Simulation summary

According to ωB97M-V/SMD//B3LYP-D4 with no outer waters, aqueous [HfCl3(H2O)4]⁺ (pentagonal bipyramidal, singlet) has a Hf IAO atomic charge of 1.42 e, an average net charge per Cl ligand from IAO population analysis of -0.46 e, a mean IAO partial charge on the H₂O ligands of 0.24 e and a q_IAO(most positive H) of 0.454 e.